First-principles data

| crystal | symmetry | theory | remark | enthalpy of formation [eV atom⁻¹] |
|---|---|---|---|---|
| Ga3BN3P | P3m1 | PET-OMAD-S (machine-learned potential) | - | -0.54 |
| In5Sn | Cmmm | MACE-MPA-0 (machine-learned potential) | doubtful: it relaxed to a cell whose proportions differ from the given one's by over 8% | 0.01 |
| Ba3Bi2 | R-3 | mBEEF | doubtful: it includes the strain energy of another functional's geometry | -1.08 |
| thortveitite-type lutetium pyrosilicate | - | GGA-PBEsol | - | -3.27 |